First-principles data

When Ba4SbTe2I (Cmme) is calculated with PBEsol (remark: doubtful: it relaxed to a cell whose proportions differ from the given one's by over 8%), the energy relative to the I4/mmm order is 13.54 meV/atom.
When Zr₄PtIn₂Ga (P4/mmm) is calculated with HSE06 (remark: doubtful: it includes the strain energy of another functional's geometry), the energy relative to the I4/mmm order is -23.43 meV/atom.
We ran LDA on Pd₄Cu₃Ga (Cmmm) (ordered Cmmm structure with 42% unlike-atom pairs) (remark: doubtful: it includes the strain energy of another functional's geometry) and found that its energy relative to the I4/mmm order is 6.876 meV/atom.
When Y₁₀CdAg (Cmmm) is calculated with LDA (remark: doubtful: it includes the strain energy of another functional's geometry), the energy relative to the I4/mmm order is -1.288 meV/atom.
We ran HSE12s on Sc₂TiN₃ (Cmmm) (remark: doubtful: it includes the strain energy of another functional's geometry) and found that its energy relative to the I4/mmm order is 8.285 meV/atom.
When Au6InGe (Cmmm) is calculated with LDA (remark: doubtful: it includes the strain energy of another functional's geometry), the energy relative to the I4/mmm order is 5.425 meV/atom.
When Au₄Sn₂BiSb (P2) is calculated with r2SCAN (remark: doubtful: it includes the strain energy of another functional's geometry), the energy relative to the I4/mmm order is 0.496 meV/atom.
When TaW₂Mo₅ (P4₂/mmc) is calculated with HSE06 (remark: doubtful: it includes the strain energy of another functional's geometry), the energy relative to the I4/mmm order is -0.096 meV/atom.
When Nb₆MoMn (Cmmm) is calculated with MACE-MPA-0 (machine-learned potential), the energy relative to the I4/mmm order is -10.13 meV/atom.
We ran LDA on Au₆InSn (Cmmm) (remark: doubtful: it includes the strain energy of another functional's geometry) and found that its energy relative to the I4/mmm order is 2.784 meV/atom.
We ran SevenNet-l3i5 (machine-learned potential) on Li₃UO₄ (Pmmm) and found that its energy relative to the I4/mmm order is 190.8 meV/atom.
When Pt₂Ag (Cmcm) is calculated with RPA@r2SCAN, the energy relative to the I4/mmm order is 0.721 meV/atom.